Calculated properties

CaPuIrO<sub>6</sub> (space group P-31c) was studied in DFT-r2SCAN, where its energy above the hull (EAH) equals 85 meV atom⁻¹, its cohesive energy E<sub>c</sub> equals 5.51 eV per atom, its D<sub>calc</sub> equals 7.66 g/cm^3 and its ΔE<sub>f</sub> with SOC equals -2.281 eV per atom.